{"compound": "sample 14 of silicon contacted by amorphous Ti0.50Si0.50 with the Si atom at site 3 of plane 1 (adjacent to 4 Ti and 2 Si) replaced by B", "method": "HSE06 (our DFT code, unrelaxed, k points: 2)", "segregation energy from the bulk [eV]": -0.37, "shift of the electron barrier [eV]": 0.06}
{"compound": "P_Si at the a-Ti0.33Si0.67/Si contact (plane 5, site 1, 4 Si neighbours, sample 1)", "method": "r²SCAN (VASP, unrelaxed, k points: 2)", "segregation energy from the bulk [eV]": -0.33, "shift of the electron barrier [eV]": -1.014}
{"compound": "B-on-Ge substitutional defect with 1 Ti and 4 Ge neighbours in the amorphous Ti0.33(Si,Ge)0.67 overlayer on Si0.5Ge0.5 (contact sample 2, site 1)", "method": "HSE06 with spin–orbit coupling", "segregation energy from the bulk [eV]": -0.07, "shift of the electron barrier [eV]": 0.117}
{"compound": "As at film void site 2 (neighbors Ti ×2, Si ×6) in a-Ti0.50Si0.50/Si contact stack sample #1", "method": "HSE06 with spin–orbit coupling", "segregation energy from the bulk [eV]": -0.93, "shift of the electron barrier [eV]": 0.223}